1. C11H11N3O2S [P-1]: r²SCAN+rVV10 electron occupation of the 2p subshell per nitrogen atom 3.8, occupied N 2p band center relative to the valence band maximum -4.27 eV, electron occupation of the 3p subshell per sulfur atom 1.5, occupied S 3p band center relative to the valence band maximum -7.21 eV
2. Ni2RhZn2 [C2/m]: DFT-r2SCAN electron occupation of the 3d subshell per nickel atom 9.0, centroid of the occupied Ni 3d PDOS (EF = 0) -1.66 eV, electron occupation of the 4d subshell per rhodium atom 8.7, centroid of the occupied Rh 4d PDOS (EF = 0) -2.60 eV, electron occupation of the 3d subshell per zinc atom 10, centroid of the occupied Zn 3d PDOS (EF = 0) -7.43 eV
3. SbTe3 [P4/mmm]: r²SCAN+rVV10 electron occupation of the 5s subshell per antimony atom 1.9, centroid of the occupied Sb 5s PDOS (EF = 0) -9.17 eV, electron occupation of the 5p subshell per antimony atom 3.0, centroid of the occupied Sb 5p PDOS (EF = 0) -3.26 eV, electron occupation of the 5s subshell per tellurium atom 1.9, centroid of the occupied Te 5s PDOS (EF = 0) -11.75 eV
4. CsTi3F9 [C2/m]: r²SCAN+U electron occupation of the 5p subshell per cesium atom 6.0, centroid of the occupied Cs 5p PDOS (EF = 0) -10.23 eV, electron occupation of the 3d subshell per titanium atom 2.1, centroid of the occupied Ti 3d PDOS (EF = 0) -3.84 eV, electron occupation of the 2p subshell per fluorine atom 5.6, centroid of the occupied F 2p PDOS (EF = 0) -7.43 eV